Calculated properties

* IrS2 in Pnma, Br_S, 4c site (0.49, 0.25, 0.72): r²SCAN with HSE06 band edges (remark: further charges may be stable) (+/0) thermodynamic transition level above the valence band edge 1.08 eV, (+/0) thermodynamic transition level below the conduction band edge 0.06 eV